At the Boltzmann equation in the hybrid HSE06, with K's mass set to 6.9 level, KYF4 [P4/mmm] (temperature: 300, mass of: K, mass: 6.9) shows a proportion of lattice thermal conductivity due to interband phonon tunnelling at 300 K (Boltzmann transport, HSE06, modified mass for one element) of 7.00 %, a Γ_4ph/Γ_total of heat-carrying modes (300 K, BTE, HSE06, modified mass for one element) of 7.0 %, a 50% heat accumulation mean free path Λ50 at 300 K from the Boltzmann transport equation (HSE06, mass substitution on one element) of 10.6 nm, a κL along a at 300 K (HSE06 BTE, one element's mass changed) of 6.30 W/m·K, a κph,b (300 K, HSE06 BTE, modified mass for one atomic species) of 6.30 W/m·K and a κ_lat,c (300 K, BTE, HSE06, mass substitution on one element) of 2.47 W/m·K.
According to Boltzmann equation in the hybrid HSE06, with La's mass set to 227, ZrCuSiAs-type LaZnAsO [P4/nmm, No. 129] (temperature: 300, mass of: La, mass: 227.0) has a proportion of lattice thermal conductivity due to interband phonon tunnelling at 300 K (Boltzmann transport, HSE06, modified mass for one element) of 1.69 %, a Γ_4ph/Γ_total of heat-carrying modes (300 K, BTE, HSE06, modified mass for one element) of 6.3 %, a 50% heat accumulation mean free path Λ50 at 300 K from the Boltzmann transport equation (HSE06, mass substitution on one element) of 20.2 nm, a κL along a at 300 K (HSE06 BTE, one element's mass changed) of 7.92 W/m·K, a κph,b (300 K, HSE06 BTE, modified mass for one atomic species) of 7.92 W/m·K and a κ_lat,c (300 K, BTE, HSE06, mass substitution on one element) of 2.29 W/m·K.
According to Boltzmann equation in the hybrid HSE06, with Ta's mass set to 31, Li6TaSe4Br3 [R3, No. 146] (temperature: 300, mass of: Ta, mass: 31.0) has a proportion of lattice thermal conductivity due to interband phonon tunnelling at 300 K (Boltzmann transport, HSE06, modified mass for one element) of 5.08 %, a Γ_4ph/Γ_total of heat-carrying modes (300 K, BTE, HSE06, modified mass for one element) of 23.8 %, a 50% heat accumulation mean free path Λ50 at 300 K from the Boltzmann transport equation (HSE06, mass substitution on one element) of 59.0 nm, a κL along a at 300 K (HSE06 BTE, one element's mass changed) of 2.86 W/m·K, a κph,b (300 K, HSE06 BTE, modified mass for one atomic species) of 2.86 W/m·K and a κ_lat,c (300 K, BTE, HSE06, mass substitution on one element) of 2.76 W/m·K.
At the Boltzmann equation in the hybrid HSE06, with Al's mass set to 69.7 level, CuAu-ordered Ga0.5Al0.5N (temperature: 300, mass of: Al, mass: 69.7) shows a proportion of lattice thermal conductivity due to interband phonon tunnelling at 300 K (Boltzmann transport, HSE06, modified mass for one element) of 0.02 %, a Γ_4ph/Γ_total of heat-carrying modes (300 K, BTE, HSE06, modified mass for one element) of 5.7 %, a 50% heat accumulation mean free path Λ50 at 300 K from the Boltzmann transport equation (HSE06, mass substitution on one element) of 238.3 nm, a κL along a at 300 K (HSE06 BTE, one element's mass changed) of 235.18 W/m·K, a κph,b (300 K, HSE06 BTE, modified mass for one atomic species) of 235.18 W/m·K and a κ_lat,c (300 K, BTE, HSE06, mass substitution on one element) of 221.45 W/m·K.
According to Boltzmann equation in the hybrid HSE06, with Rb's mass set to 39, Rb3Ca2VMo2O12 [C2/c, No. 15] (temperature: 300, mass of: Rb, mass: 39.0) has a proportion of lattice thermal conductivity due to interband phonon tunnelling at 300 K (Boltzmann transport, HSE06, modified mass for one element) of 57.33 %, a Γ_4ph/Γ_total of heat-carrying modes (300 K, BTE, HSE06, modified mass for one element) of 29.7 %, a 50% heat accumulation mean free path Λ50 at 300 K from the Boltzmann transport equation (HSE06, mass substitution on one element) of 12.0 nm, a κL along a at 300 K (HSE06 BTE, one element's mass changed) of 0.72 W/m·K, a κph,b (300 K, HSE06 BTE, modified mass for one atomic species) of 0.66 W/m·K and a κ_lat,c (300 K, BTE, HSE06, mass substitution on one element) of 0.73 W/m·K.
At the Boltzmann equation in the hybrid HSE06, with Be's mass set to 65.4 level, ZnBeO2 [I-42d, No. 122] (temperature: 300, mass of: Be, mass: 65.4) shows a proportion of lattice thermal conductivity due to interband phonon tunnelling at 300 K (Boltzmann transport, HSE06, modified mass for one element) of 1.51 %, a Γ_4ph/Γ_total of heat-carrying modes (300 K, BTE, HSE06, modified mass for one element) of 4.1 %, a 50% heat accumulation mean free path Λ50 at 300 K from the Boltzmann transport equation (HSE06, mass substitution on one element) of 132.7 nm, a κL along a at 300 K (HSE06 BTE, one element's mass changed) of 30.96 W/m·K, a κph,b (300 K, HSE06 BTE, modified mass for one atomic species) of 30.96 W/m·K and a κ_lat,c (300 K, BTE, HSE06, mass substitution on one element) of 25.55 W/m·K.
At the Boltzmann equation in the hybrid HSE06, with Al's mass set to 52 level, BeAl2S4 [Fd-3m, No. 227] (temperature: 300, mass of: Al, mass: 52.0) shows a proportion of lattice thermal conductivity due to interband phonon tunnelling at 300 K (Boltzmann transport, HSE06, modified mass for one element) of 3.75 %, a Γ_4ph/Γ_total of heat-carrying modes (300 K, BTE, HSE06, modified mass for one element) of 3.8 %, a 50% heat accumulation mean free path Λ50 at 300 K from the Boltzmann transport equation (HSE06, mass substitution on one element) of 80.3 nm, a κL along a at 300 K (HSE06 BTE, one element's mass changed) of 12.58 W/m·K, a κph,b (300 K, HSE06 BTE, modified mass for one atomic species) of 12.58 W/m·K and a κ_lat,c (300 K, BTE, HSE06, mass substitution on one element) of 12.58 W/m·K.
At the Boltzmann equation in the hybrid HSE06, with Ga's mass set to 27 level, GaAl2N3 [Cmc21] (temperature: 300, grain: 20, mass of: Ga, mass: 27.0) shows a proportion of lattice thermal conductivity due to interband phonon tunnelling at 300 K (Boltzmann transport, HSE06, modified mass for one element) of 0.45 %, a Γ_4ph/Γ_total of heat-carrying modes (300 K, BTE, HSE06, modified mass for one element) of 2.1 %, a 50% heat accumulation mean free path Λ50 at 300 K from the Boltzmann transport equation (HSE06, mass substitution on one element) of 418.5 nm, a κL along a at 300 K (HSE06 BTE, one element's mass changed) of 241.37 W/m·K, a κph,b (300 K, HSE06 BTE, modified mass for one atomic species) of 254.54 W/m·K and a κ_lat,c (300 K, BTE, HSE06, mass substitution on one element) of 255.64 W/m·K.
At the Boltzmann equation in the hybrid HSE06, with Cu's mass set to 6.9 level, chalcopyrite-type CuPN2 (temperature: 300, mass of: Cu, mass: 6.9) shows a proportion of lattice thermal conductivity due to interband phonon tunnelling at 300 K (Boltzmann transport, HSE06, modified mass for one element) of 0.99 %, a Γ_4ph/Γ_total of heat-carrying modes (300 K, BTE, HSE06, modified mass for one element) of 7.9 %, a 50% heat accumulation mean free path Λ50 at 300 K from the Boltzmann transport equation (HSE06, mass substitution on one element) of 86.1 nm, a κL along a at 300 K (HSE06 BTE, one element's mass changed) of 33.35 W/m·K, a κph,b (300 K, HSE06 BTE, modified mass for one atomic species) of 33.35 W/m·K and a κ_lat,c (300 K, BTE, HSE06, mass substitution on one element) of 47.02 W/m·K.
According to Boltzmann equation in the hybrid HSE06, with Ga's mass set to 27, beta-GaAlO3 (temperature: 300, grain: 20, mass of: Ga, mass: 27.0) has a proportion of lattice thermal conductivity due to interband phonon tunnelling at 300 K (Boltzmann transport, HSE06, modified mass for one element) of 1.48 %, a Γ_4ph/Γ_total of heat-carrying modes (300 K, BTE, HSE06, modified mass for one element) of 3.7 %, a 50% heat accumulation mean free path Λ50 at 300 K from the Boltzmann transport equation (HSE06, mass substitution on one element) of 48.5 nm, a κL along a at 300 K (HSE06 BTE, one element's mass changed) of 23.76 W/m·K, a κph,b (300 K, HSE06 BTE, modified mass for one atomic species) of 37.58 W/m·K and a κ_lat,c (300 K, BTE, HSE06, mass substitution on one element) of 27.10 W/m·K.
According to Boltzmann equation in the hybrid HSE06, with Co's mass set to 102.9, Co2O3 (dicobalt trioxide) [Pbcn, No. 60] (temperature: 300, mass of: Co, mass: 102.9) has a proportion of lattice thermal conductivity due to interband phonon tunnelling at 300 K (Boltzmann transport, HSE06, modified mass for one element) of 0.46 %, a Γ_4ph/Γ_total of heat-carrying modes (300 K, BTE, HSE06, modified mass for one element) of 1.4 %, a 50% heat accumulation mean free path Λ50 at 300 K from the Boltzmann transport equation (HSE06, mass substitution on one element) of 122.7 nm, a κL along a at 300 K (HSE06 BTE, one element's mass changed) of 48.99 W/m·K, a κph,b (300 K, HSE06 BTE, modified mass for one atomic species) of 66.99 W/m·K and a κ_lat,c (300 K, BTE, HSE06, mass substitution on one element) of 67.10 W/m·K.
At the Boltzmann equation in the hybrid HSE06, with Sc's mass set to 175 level, delafossite CuScO2 [R-3m] (temperature: 300, mass of: Sc, mass: 175.0) shows a proportion of lattice thermal conductivity due to interband phonon tunnelling at 300 K (Boltzmann transport, HSE06, modified mass for one element) of 0.32 %, a Γ_4ph/Γ_total of heat-carrying modes (300 K, BTE, HSE06, modified mass for one element) of 9.8 %, a 50% heat accumulation mean free path Λ50 at 300 K from the Boltzmann transport equation (HSE06, mass substitution on one element) of 207.7 nm, a κL along a at 300 K (HSE06 BTE, one element's mass changed) of 21.87 W/m·K, a κph,b (300 K, HSE06 BTE, modified mass for one atomic species) of 21.87 W/m·K and a κ_lat,c (300 K, BTE, HSE06, mass substitution on one element) of 37.33 W/m·K.
According to Boltzmann equation in the hybrid HSE06, with P's mass set to 10.8, B6P (boron subphosphide) [R-3m, No. 166] (temperature: 300, grain: 2, mass of: P, mass: 10.8) has a proportion of lattice thermal conductivity due to interband phonon tunnelling at 300 K (Boltzmann transport, HSE06, modified mass for one element) of 0.16 %, a Γ_4ph/Γ_total of heat-carrying modes (300 K, BTE, HSE06, modified mass for one element) of 0.70 %, a 50% heat accumulation mean free path Λ50 at 300 K from the Boltzmann transport equation (HSE06, mass substitution on one element) of 651.4 nm, a κL along a at 300 K (HSE06 BTE, one element's mass changed) of 222.83 W/m·K, a κph,b (300 K, HSE06 BTE, modified mass for one atomic species) of 222.83 W/m·K and a κ_lat,c (300 K, BTE, HSE06, mass substitution on one element) of 219.49 W/m·K.
At the Boltzmann equation in the hybrid HSE06, with Al's mass set to 9 level, AlHSe [P42/mmc, No. 131] (temperature: 300, grain: 20, mass of: Al, mass: 9.0) shows a proportion of lattice thermal conductivity due to interband phonon tunnelling at 300 K (Boltzmann transport, HSE06, modified mass for one element) of 0.94 %, a Γ_4ph/Γ_total of heat-carrying modes (300 K, BTE, HSE06, modified mass for one element) of 5.9 %, a 50% heat accumulation mean free path Λ50 at 300 K from the Boltzmann transport equation (HSE06, mass substitution on one element) of 71.5 nm, a κL along a at 300 K (HSE06 BTE, one element's mass changed) of 30.07 W/m·K, a κph,b (300 K, HSE06 BTE, modified mass for one atomic species) of 30.07 W/m·K and a κ_lat,c (300 K, BTE, HSE06, mass substitution on one element) of 17.48 W/m·K.
At the Boltzmann equation in the hybrid HSE06, with Rh's mass set to 27 level, MgRh2S4 [Fd-3m, No. 227] (temperature: 300, mass of: Rh, mass: 27.0) shows a proportion of lattice thermal conductivity due to interband phonon tunnelling at 300 K (Boltzmann transport, HSE06, modified mass for one element) of 1.87 %, a Γ_4ph/Γ_total of heat-carrying modes (300 K, BTE, HSE06, modified mass for one element) of 2.9 %, a 50% heat accumulation mean free path Λ50 at 300 K from the Boltzmann transport equation (HSE06, mass substitution on one element) of 213.1 nm, a κL along a at 300 K (HSE06 BTE, one element's mass changed) of 30.22 W/m·K, a κph,b (300 K, HSE06 BTE, modified mass for one atomic species) of 30.22 W/m·K and a κ_lat,c (300 K, BTE, HSE06, mass substitution on one element) of 30.22 W/m·K.
According to Boltzmann equation in the hybrid HSE06, with Ge's mass set to 28.1, ordered Sn0.5Ge0.125Si0.375 [P-43m, No. 215] (temperature: 300, mass of: Ge, mass: 28.1) has a proportion of lattice thermal conductivity due to interband phonon tunnelling at 300 K (Boltzmann transport, HSE06, modified mass for one element) of 0.41 %, a Γ_4ph/Γ_total of heat-carrying modes (300 K, BTE, HSE06, modified mass for one element) of 16.3 %, a 50% heat accumulation mean free path Λ50 at 300 K from the Boltzmann transport equation (HSE06, mass substitution on one element) of 863.4 nm, a κL along a at 300 K (HSE06 BTE, one element's mass changed) of 72.15 W/m·K, a κph,b (300 K, HSE06 BTE, modified mass for one atomic species) of 72.15 W/m·K and a κ_lat,c (300 K, BTE, HSE06, mass substitution on one element) of 72.15 W/m·K.
According to Boltzmann equation in the hybrid HSE06, with Pt's mass set to 47.9, Pt2TiO6 [P42/mnm] (temperature: 300, mass of: Pt, mass: 47.9) has a proportion of lattice thermal conductivity due to interband phonon tunnelling at 300 K (Boltzmann transport, HSE06, modified mass for one element) of 1.32 %, a Γ_4ph/Γ_total of heat-carrying modes (300 K, BTE, HSE06, modified mass for one element) of 4.0 %, a 50% heat accumulation mean free path Λ50 at 300 K from the Boltzmann transport equation (HSE06, mass substitution on one element) of 76.5 nm, a κL along a at 300 K (HSE06 BTE, one element's mass changed) of 34.08 W/m·K, a κph,b (300 K, HSE06 BTE, modified mass for one atomic species) of 34.08 W/m·K and a κ_lat,c (300 K, BTE, HSE06, mass substitution on one element) of 40.42 W/m·K.
At the Boltzmann equation in the hybrid HSE06, with O's mass set to 28 level, delafossite CuRhO2 [R-3m] (temperature: 300, mass of: O, mass: 28.0) shows a proportion of lattice thermal conductivity due to interband phonon tunnelling at 300 K (Boltzmann transport, HSE06, modified mass for one element) of 0.07 %, a Γ_4ph/Γ_total of heat-carrying modes (300 K, BTE, HSE06, modified mass for one element) of 11.4 %, a 50% heat accumulation mean free path Λ50 at 300 K from the Boltzmann transport equation (HSE06, mass substitution on one element) of 102.3 nm, a κL along a at 300 K (HSE06 BTE, one element's mass changed) of 89.08 W/m·K, a κph,b (300 K, HSE06 BTE, modified mass for one atomic species) of 89.08 W/m·K and a κ_lat,c (300 K, BTE, HSE06, mass substitution on one element) of 75.45 W/m·K.
According to Boltzmann equation in the hybrid HSE06, with In's mass set to 200, ordered In0.25Al0.75N [P-43m, No. 215] (temperature: 300, mass of: In, mass: 200.0) has a proportion of lattice thermal conductivity due to interband phonon tunnelling at 300 K (Boltzmann transport, HSE06, modified mass for one element) of 1.00 %, a Γ_4ph/Γ_total of heat-carrying modes (300 K, BTE, HSE06, modified mass for one element) of 3.0 %, a 50% heat accumulation mean free path Λ50 at 300 K from the Boltzmann transport equation (HSE06, mass substitution on one element) of 409.7 nm, a κL along a at 300 K (HSE06 BTE, one element's mass changed) of 95.14 W/m·K, a κph,b (300 K, HSE06 BTE, modified mass for one atomic species) of 95.14 W/m·K and a κ_lat,c (300 K, BTE, HSE06, mass substitution on one element) of 95.14 W/m·K.
According to Boltzmann equation in the hybrid HSE06, with Mg's mass set to 112.4, MgSc2S4 [Fd-3m] (temperature: 300, mass of: Mg, mass: 112.4) has a proportion of lattice thermal conductivity due to interband phonon tunnelling at 300 K (Boltzmann transport, HSE06, modified mass for one element) of 4.22 %, a Γ_4ph/Γ_total of heat-carrying modes (300 K, BTE, HSE06, modified mass for one element) of 5.3 %, a 50% heat accumulation mean free path Λ50 at 300 K from the Boltzmann transport equation (HSE06, mass substitution on one element) of 144.5 nm, a κL along a at 300 K (HSE06 BTE, one element's mass changed) of 9.08 W/m·K, a κph,b (300 K, HSE06 BTE, modified mass for one atomic species) of 9.08 W/m·K and a κ_lat,c (300 K, BTE, HSE06, mass substitution on one element) of 9.08 W/m·K.
At the Boltzmann equation in the hybrid HSE06, with Sc's mass set to 91.2 level, Sc3GaZr3O12 [R3] (temperature: 300, mass of: Sc, mass: 91.2) shows a proportion of lattice thermal conductivity due to interband phonon tunnelling at 300 K (Boltzmann transport, HSE06, modified mass for one element) of 22.75 %, a Γ_4ph/Γ_total of heat-carrying modes (300 K, BTE, HSE06, modified mass for one element) of 16.3 %, a 50% heat accumulation mean free path Λ50 at 300 K from the Boltzmann transport equation (HSE06, mass substitution on one element) of 29.9 nm, a κL along a at 300 K (HSE06 BTE, one element's mass changed) of 3.19 W/m·K, a κph,b (300 K, HSE06 BTE, modified mass for one atomic species) of 3.19 W/m·K and a κ_lat,c (300 K, BTE, HSE06, mass substitution on one element) of 3.85 W/m·K.
According to Boltzmann equation in the hybrid HSE06, with Sr's mass set to 232, SrThV2O8 [I-4, No. 82] (temperature: 300, mass of: Sr, mass: 232.0) has a proportion of lattice thermal conductivity due to interband phonon tunnelling at 300 K (Boltzmann transport, HSE06, modified mass for one element) of 9.69 %, a Γ_4ph/Γ_total of heat-carrying modes (300 K, BTE, HSE06, modified mass for one element) of 4.0 %, a 50% heat accumulation mean free path Λ50 at 300 K from the Boltzmann transport equation (HSE06, mass substitution on one element) of 29.2 nm, a κL along a at 300 K (HSE06 BTE, one element's mass changed) of 3.50 W/m·K, a κph,b (300 K, HSE06 BTE, modified mass for one atomic species) of 3.50 W/m·K and a κ_lat,c (300 K, BTE, HSE06, mass substitution on one element) of 2.74 W/m·K.
At the Boltzmann equation in the hybrid HSE06, with Si's mass set to 7 level, GeSi [R-3m] (temperature: 300, mass of: Si, mass: 7.0) shows a proportion of lattice thermal conductivity due to interband phonon tunnelling at 300 K (Boltzmann transport, HSE06, modified mass for one element) of 0.11 %, a Γ_4ph/Γ_total of heat-carrying modes (300 K, BTE, HSE06, modified mass for one element) of 4.5 %, a 50% heat accumulation mean free path Λ50 at 300 K from the Boltzmann transport equation (HSE06, mass substitution on one element) of 1536.7 nm, a κL along a at 300 K (HSE06 BTE, one element's mass changed) of 122.96 W/m·K, a κph,b (300 K, HSE06 BTE, modified mass for one atomic species) of 122.96 W/m·K and a κ_lat,c (300 K, BTE, HSE06, mass substitution on one element) of 115.70 W/m·K.
At the Boltzmann equation in the hybrid HSE06, with Sc's mass set to 88.9 level, LiScF4 (lithium scandium tetrafluoride) [I41/a, No. 88] (temperature: 300, mass of: Sc, mass: 88.9) shows a proportion of lattice thermal conductivity due to interband phonon tunnelling at 300 K (Boltzmann transport, HSE06, modified mass for one element) of 19.84 %, a Γ_4ph/Γ_total of heat-carrying modes (300 K, BTE, HSE06, modified mass for one element) of 8.0 %, a 50% heat accumulation mean free path Λ50 at 300 K from the Boltzmann transport equation (HSE06, mass substitution on one element) of 12.0 nm, a κL along a at 300 K (HSE06 BTE, one element's mass changed) of 3.72 W/m·K, a κph,b (300 K, HSE06 BTE, modified mass for one atomic species) of 3.72 W/m·K and a κ_lat,c (300 K, BTE, HSE06, mass substitution on one element) of 3.72 W/m·K.